DFT results

| Compound | Space group | Case | Functional | Remark | Migration barrier at -2% biaxial strain in the (001) plane [eV] |
|---|---|---|---|---|---|
| θ-TaN | P-6m2 | V migration by the vacancy mechanism, path: the lowest for long-range travel within one plane, on Ta's site, paired with a vacancy of Ta | GGA-PBEsol | it may have changed its form; not checked against measurements | 3.699 |